r2SCAN+D4 predicts that TeICl (P21/m) has a mass density of 4.83 g cm⁻³ and a decomposition energy (negative if stable) of 73 meV atom⁻¹.
r2SCAN gives InAlW2O8 (#164) an enthalpy of formation of -2.32 eV per atom.
r2SCAN gives Sr4As2O (#139) a net magnetization of 0.00 μB/atom.
r2SCAN predicts that Ni4Si3P9 (#146) has a transport spin polarisation Pt (negative for minority spin) of 0.0 %, a minimum plasma energy ħω_p over all directions of 2.06 eV, a plasma frequency maximized over polarization directions of 2.44 eV, a ρλ figure of merit of 30.2 10⁻¹⁶ Ω m², a resistivity × electron MFP, best axis of 24.2 10⁻¹⁶ Ω m² and a resistivity–mean free path product along the least favorable axis of 34.5 10⁻¹⁶ Ω m².
r2SCAN gives RbAgBi2O4 (#12) a mean atomic volume of 21.1 Å3/atom.
isotropic Eliashberg theory in r2SCAN predicts that YRu2Si2 (I4/mmm) has a Tc (isotropic Migdal–Eliashberg) of 0.0 K.
r2SCAN gives LiAlC (Pnma) a mass density of 2.54 g cm⁻³, a decomposition energy (negative if stable) of -60 meV atom⁻¹ and an E_coh per atom of 4.49 eV per atom.
r2SCAN+D4 gives AgCuI2 (#115) an electron effective mass for density of states calculations of 0.19 m_0, a smallest splitting between the lowest and next conduction bands near the conduction band minimum of 1.84 eV, an electron effective mass in the lightest direction of 0.20 m_0, an effective electron mass mn* in the direction of largest mass of 0.20 m_0, a vertical energy gap from the conduction band edge to the next band up of 1.92 eV and a hole density-of-states effective mass of 1.84 m_0.
r2SCAN gives BaMgH4 (#63) an electronic contribution to the dielectric constant from r2SCAN of 4.18.
r2SCAN+rVV10 gives BiPdTe (#164) an enthalpy of formation of -0.28 eV per atom.
r2SCAN gives Rh2O3 (R-3c) a mass density of 7.97 g cm⁻³, a decomposition energy (negative if stable) of 7 meV atom⁻¹ and an E_coh per atom of 4.77 eV per atom. As measured, it has a density of 8.2 g/cm³ (hexagonal, 298 K).
r2SCAN gives La2CuGe2 (#12) a mass density of 6.79 g cm⁻³ and an E_coh per atom of 4.68 eV per atom.